Calculated properties

amorphous SiO2 with 4.1 × 10¹⁴ F atoms/cm², reaction Ru(tmm)(CO)3 → Ru(tmm)(CO)2* + CO (Ru(tmm)(CO)3 = tricarbonyl(trimethylenemethane)ruthenium), 1.45 nm² cell / r²SCAN+rVV10 (remark: one patch of a glass that a learned potential made; the slab has a lower form) / Bader charge on the reacting O atom in the transition state -1.67 e / Bader charge on the reacting Ru atom in the transition state 0.85 e / Bader charge on the reacting C atom in the transition state 1.14 e
InGaZnO4 (space group #10), F_i center, Ga and Zn ordered in rows, charge +2, spin 3/2, about Cs symmetry, nucleus: O with 1 Ga at 1.90 Å and 2 Zn at 2.03 Å, with the most spin / PBEsol on HSE06 geometries / ¹⁷O A_iso -8.11 MHz / ¹⁷O dipolar hyperfine coupling T (A∥ = a_iso + 2T) -23.0 MHz / ¹⁷O quadrupolar coupling constant CQ -5.36 MHz / Voronoi atomic spin population ρ 0.442 electrons